Calculated properties

AgInSn (F-43m) / GGA-PBEsol / DOS near E<sub>F</sub> (about ±0.2 eV) 0.392 states/eV per atom / average electron speed at the Fermi level 11.72 10⁵ m/s / arithmetic mean of the Voigt and Reuss shear moduli 13.83 GPa / Young's modulus E in the Hill approximation 38.73 GPa / elastic constant C<sub>11</sub> 81.47 GPa / elastic constant C<sub>12</sub> 56.01 GPa